Simulation summary

Ag1 Ga2 Li1 Te4 in I-42m, tetragonal
functional: DFT (PBEsol)
elastic Debye temperature: 179.4 K

Li1 Na2 Sb1 in P63/mmc, hexagonal
functional: DFT (PBEsol)
elastic Debye temperature: 277.8 K

Al2 As4 In3 N1 in R3m, rhombohedral
functional: DFT (PBEsol)
elastic Debye temperature: 276.9 K

Ca2 Cl2 F1 H1 in P-4m2, tetragonal
functional: HSE12
elastic Debye temperature: 384.0 K

Li1 Te2 Y1 in P-3m1, trigonal
functional: DFT (PBEsol)
elastic Debye temperature: 235.8 K

Ge1 N4 Sn1 Zn2 in I-4, tetragonal
functional: HSE06 hybrid DFT
elastic Debye temperature: 528.9 K

Cd1 Na2 S3 Se1 Sn1 in Cm, monoclinic
functional: DFT (PBEsol)
elastic Debye temperature: 157.7 K

In2 Li1 Na1 Te4 in I-4, tetragonal
functional: DFT (PBEsol)
elastic Debye temperature: 125.9 K